With r²SCAN, we obtain for Ti₂Ta₂Co (I4/mmm) a calculated band gap of 0.00 eV.